Calculated properties

DFT (PBEsol) gives a neutral Co vacancy in Ca2CoWO6 [P21/c] (40-atom cell, from the pure elements) (remark: doubtful) a formation energy of 1.07 eV. PET-OMAD-S (machine-learned potential) gives a neutral N vacancy (site 2 of 4) in ZrTi5N6 [P4/mmm] (48-atom cell, from the pure elements) a formation energy of 2.78 eV. r2SCAN meta-GGA predicts that the (010) surface of Ag-In-Sn compound Ag5In2Sn2 [#2] (5.1-Å-thick slab) (remark: doubtful) has a N(E) within ~0.2 eV of E_F of 0.353 states/eV per atom. HSE06+D3(BJ) gives a neutral Be vacancy (VBe) in beryllium selenide [#129] (cell size N_atoms = 64) a calculated maximum gap around the Fermi energy of 2.912 eV and a maximum local spin moment of 0.174 μB. In the lab, undoped BeSe (adamantine, F-43m) shows a band gap of 4.3 eV (300 K). DFT (PBEsol) gives the (100) surface of tantalum tungsten oxide (TaWO4) [#31] (4.1-Å-thick slab) a N(E) within ~0.2 eV of E_F of 0.278 states/eV per atom. r2SCAN meta-GGA gives Bi substituting for Sn in TiRuIrSn [I-4m2] (1 in 8) a N(E) within ~0.4 eV of E_F of 0.329 states/eV per atom. HSE06 hybrid DFT predicts that indium aluminum nitride (In2AlN3) [#186] has a calculated maximum gap around the Fermi energy of 1.551 eV and a calculated HOMO-LUMO gap of 1.551 eV. DFT (PBEsol) predicts that Ca4Zn2N2BiSb [#6] has an E_f of -0.77 eV atom⁻¹. HSE06 hybrid DFT gives the (001) surface of Pd-Cu-In compound Pd4Cu3In2 [#12] (15.9-Å-thick slab) (remark: doubtful: it includes the strain energy of another functional's geometry) a surface energy σ of 1.25 J m-2. PET-MAD-S 1.6 (machine-learned potential) predicts that neutral Zr on the Zn site (ZrZn) (site 1 of 4) in ordered Hf0.25Zr0.75Zn2 [#156] (36-atom supercell, referenced to the pure elements) has a formation energy of 1.27 eV. DFT-LDA predicts that a nanosheet of ordered SnMoS2.5Se1.5 [#8] (2 ML) (remark: doubtful) has a CBM depth below vacuum of 5.27 eV. r2SCAN meta-GGA predicts that a neutral Na vacancy (VNa) (site 3 of 3) in sodium lutetium chloride (Na3LuCl6) [#146] (30-atom supercell, referenced to the pure elements) has a formation energy of 5.57 eV.